Computed values

Q: What does r2SCAN give for the monoclinic La₂AgSbO₆ (10-1) surface (P2₁/c)?
A: The γ_surf is 1.0 J/m2.

Q: What does r2SCAN give for orthorhombic Ta₃NbPbB₄ (Immm)?
A: The formation energy is -0.7 eV per atom.

Task: estimate the r²SCAN+rVV10 result for trigonal Li₂CdTe₂ (P3m1).
Answer: formation energy -0.9 eV per atom

Q: What does r2SCAN give for trigonal Nd₂HfN₃ (P-3m1)?
A: The mean atomic volume is 15 A^3/atom.